DFT results

HSE06 hybrid DFT predicts that the complex formed by niobium on the zirconium site and scandium on the zirconium site (Nb_Zr–Sc_Zr) in monoclinic ZrO₂ (P2₁/c, no. 14) (charge +1, spin 1/2, about C1 symmetry, nucleus: Zr with 7 O at 2.04 to 2.27 Å, 2.18 Å from the atom with the most spin) (remark: a lower, rearranged state exists; the isotropic part lacks core polarization) has an axial hyperfine parameter b of ⁹¹Zr (defined by A∥ = a + 2b) of 0.50 MHz.